Q: What does RPBE ΔSCF on r2SCAN+rVV10 geometries give for an N atom (in C9H24N3Zr; bonded to 2 C and Zr, and to 2 Mo of the surface) of reacted Zr(NEtMe)4 (split into C9H24N3Zr (on Mo and O) and C3H8N (on Mo)) on Mo(110) with one threefold-site O atom per two top-layer Mo atoms (2×1 periodicity) (adsorbed at a surface density of 0.55 × 10¹⁴ per cm²) (remark: its lab check passed, but had no case like this; other products may be lower)?
A: The EB(N 1s) (EF = 0, calibrated to one experimental line) is 398.56 eV.

Q: What does r2SCAN+rVV10 give for a gain peak (mostly the C-H stretch of CH bonded to two C and Ru) in the infrared difference spectrum (after less before, reacting groups only, field normal to the surface, 20 cm-1 line width) of the step O-H* + RuCp2 → O-Ru(C5H5)* + CpH on hydroxylated monoclinic HfO2(-111) slab carrying 2.3 bridging and 2.3 terminal OH groups per square nanometer (1.3 nm² per periodic cell) (remark: not checked against measurements; the product may have lower forms)?
A: The IR intensity gained per cell (single-line equivalent at equal height) is 1.5 km/mol.